Task: estimate the a mean-field microkinetic model on rev-vdW-DF2 (worse than guessing on published processes) result for thermal atomic layer deposition of iridium on Ir(111) with Ir(EtCp)(CO)₂ as the precursor and O3 as the co-reactant (doses: 10 Pa for 2 s then 100 Pa for 10 s, with 5 s purges) (remark: this model missed its lab check; the precursor already loosens a ligand as it lands; the model has no sink for the precursor's carbon, so any that stays limits growth; saturation is unsure, as dense layers rebuild the surface; self-limited growth, with solid C favoured).
Answer: net growth per cycle (GPC) of Ir at 300 °C 6.2 atoms/nm²